[HSE06] Ti2TaSn (space group P4/mmm, tetragonal): bulk modulus = 145 GPa
[HSEsol] K2LiSb (space group R3m, rhombohedral): calculated smallest direct gap = 1.183 eV, hole mass (harmonic mean over directions) = 0.422 m_e
[r2SCAN] CuScSi2O6 (space group R32) (remark: doubtful): hole mass (harmonic mean over directions) = 3.741 m_e
[optPBE-vdW] In4AlN5 (space group R3m): lowest optical phonon at the zone centre (negative if imaginary) = 54.12 cm⁻¹
[r2SCAN+rVV10] Pt2S2SeTe (space group P3m1, trigonal): volume = 21 Å³/atom
[PBEsol] Sc2Zr2SiGe3As4 (space group Fmm2, orthorhombic): energy of formation = -0.7 eV/atom
[PBEsol] Ca2HFCl2 (space group P-4m2, tetragonal): energy of formation = -2.4 eV/atom
[HSEsol] RbLiHgF6 (space group P312, trigonal), same cell size and shape as KLiHgF6: density of states within about 0.2 eV of the Fermi level = 0.857 states/eV per atom
[PBEsol] BaPb2SnTe4 (space group P4/mmm, tetragonal): hole mass (harmonic mean over directions) = 0.171 m_e, shear modulus (Hill average) = 20.25 GPa, Young's modulus (Hill average) = 51.98 GPa, elastic constant C11 = 72.24 GPa, elastic constant C12 = 45.19 GPa
[PBEsol] MgMn3OTe3 (space group C2) (remark: doubtful): largest spin moment on one atom = 3.751 μB
[LDA] Ta2TiCo9 (space group P-3m1, trigonal), -1.5% (0001) biaxial strain: calculated band gap = 0.0 eV
[r2SCAN] ZnCd5O6 (space group R32, rhombohedral) (remark: doubtful: the cell and its end members may not have kept one structure): energy of mixing from CdO and ZnO in the P63/mmc structure = 21.49 meV/atom
[PBEsol] MgVN2 (space group R-3m, rhombohedral): elastic Debye temperature = 946.8 K
[PET-OMAD-S (machine-learned potential)] In2Ga2AlSb5 (space group I-4m2, tetragonal): shear modulus (Hill average) = 22.92 GPa, Young's modulus (Hill average) = 58.59 GPa, elastic constant C11 = 79.78 GPa, elastic constant C12 = 16.60 GPa, elastic constant C13 = 34.51 GPa, elastic constant C33 = 65.27 GPa
[LDA] AgSc3As2Se2 (space group P-4m2, tetragonal), same cell size and shape as AgAl3As2Se2: calculated smallest direct gap = 0.829 eV
[MN12-SX] PbHgSe2 (space group P3m1, trigonal): calculated smallest direct gap = 0.848 eV
[MACE-MPA-0 (machine-learned potential)] RhZn2Al6 (space group P-62m, hexagonal): bulk modulus = 87 GPa
[MACE-MPA-0 (machine-learned potential)] CaNbO3 (space group Imma, orthorhombic): volume = 13 Å³/atom
[r2SCAN] Ba2Cd2Au4ZnCu (space group C222, orthorhombic) (remark: without LO-TO splitting): top optical phonon = 139 cm-1
[r2SCAN] Ga5Sb3Se3 (space group Pmm2, orthorhombic): volume = 28 Å³/atom
[r2SCAN] Sr3Ga2O6 (space group I4/mmm, tetragonal): mean electron mass = 0.38 m_e
[WC] WAlS4 (space group Cmmm, orthorhombic): density of states within about 0.4 eV of the Fermi level = 0.536 states/eV per atom
[DD-RSH-CAM] ScBi2SbS6 (space group P1, triclinic), ε_[001] = +1.2%, uniaxial: calculated smallest direct gap = 2.570 eV
[optB86b-vdW] MgAgInSn (space group P3m1, trigonal): density of states within about 0.2 eV of the Fermi level = 0.313 states/eV per atom, mean Fermi velocity = 9.257 10⁵ m/s